Calculated properties

HfO2 (polar orthorhombic, No. 29) doped with La and Ta on 6.25% and 6.25% of the cation sites respectively, (001) film at -2% biaxial strain, one quasi-random Hf28La2Ta2O64 cell, uniform polarization reversal with oxygen crossing the cation planes, through Pbcm
functional: r²SCAN+rVV10
volume per cation site at the transition state: 32.70 Å^3
calculated band-gap energy (at the transition state): 4.06 eV

parallel-plate capacitor of wurtzite-type Al0.67Sc0.33N(0001) with both Mo(110) plates grounded, 8 cation planes thick, ordered alloy with zigzag chains of the rarer cation, bcc Mo strained to fit the film, single domain, with 1/3 O added for each outermost cation at its top interface, polarized toward the top interface
functional: RPBE on r²SCAN+rVV10 geometries
remark: not checked against measurements; an interface reacted
out-of-plane electric field Ez inside the film (negative if antiparallel to P): 1.5 MV/cm

a-InZnO (In:Zn = 5:1), O vacancy holding one H (charge +1)
functional: DFT-r2SCAN
remark: not checked against measurements; a learned potential made the glass; without the cell's charged background, about 0.2 eV higher per unit of positive charge; with the core hole its sign may differ; some sites include a lasting rearrangement of the glass
mean of 21 per-site averages of the initial-state O 1s XPS binding energy shift for oxygen within 4 Å of the defect, with respect to the same atoms in its absence: 0.10 eV
initial-state ΔEB(O 1s) (mean for the defect's O neighbors within 4 Å, referenced to the same atoms in the defect-free cell, lowest of 21 sites): -0.12 eV
initial-state O 1s core-electron binding energy shift (ΔCEBE) from the same atoms in the defect-free host, averaged over O within 4 Å of the defect, maximum of 21 sites sampled: 0.20 eV

elementary step H2O* → OH* + H* on Ir(111) precovered with 1.9 cyclopentadienyl groups per nm², 1.61 nm² cell
functional: rev-vdW-DF2
remark: not checked against measurements; the layer rearranges into a lower form than its reference; the layer has a lower arrangement that the search missed
ΔE of reaction with adsorbates at infinite separation: -0.01 eV

OH- and H-capped Si0.5Ge0.5(100) (each dimer's Si bearing OH, its Ge bearing H, on alternate sides of the row), etch step (*GeH)(*Si)2Si(OH) + HF(g) → (*Si)2SiF(OH) + *GeH2 (HF breaking the Si-Ge dimer bond), at a site where one Si atom starts bonded to O at 1.66, Si at 2.35, Si at 2.37, Ge at 2.47 Å, 1.22 nm² cell
functional: RPBE//r²SCAN+rVV10
remark: r2SCAN+rVV10 missed its lab check on barriers; one random arrangement of the alloy
energy barrier from the adsorbed state: 1.56 eV
energy of the transition state relative to the isolated reactants: 1.26 eV
reverse barrier: 2.15 eV

isolated Co adatom at the B-type step (triangular microfacet) on Zn(0001)
functional: r²SCAN+rVV10
remark: this method missed its lab check on barriers; the adatom is metastable, as it's lower once it enters or rearranges the surface; probably depends on the cell's size
terrace hopping barrier, upper terrace: 0.189 eV

a-GaZnO (Ga:Zn = 5:1), O atom (bonded to 3 Ga and 1 Zn at 1.96 to 2.06 Å), defect-free, quenched sample 4
functional: LAK on r²SCAN geometries
remark: such values missed their lab check; a learned potential made the glass
C_Q(¹⁷O): -2.66 MHz

the aqueous oxidation of the Ge-Ge bond of Ge(OH)F2-GeH3 (a cluster model of germanium) by peracetic acid, 3 further explicit waters, etchant at 1 mol/L, multistep oxidation
functional: r²SCAN-D4/SMD//B3LYP-D4
remark: this method missed its lab check; no saddle was found, so a constrained structure stands in for it
relative Gibbs free energy of TS1 (Ge-O bond making, Ge-Ge bond breaking, 25 °C, separated reactants = 0): 41.5 kJ mol⁻¹